Q: What does BEEF-vdW give for Ti_Co⁰ in Ti2Ta2Co (space group I4/mmm) (25-atom cell)?
A: The net spin magnetic moment per cell is 0.001 μ_B and the maximum site-projected spin moment is 0.000 μ_B.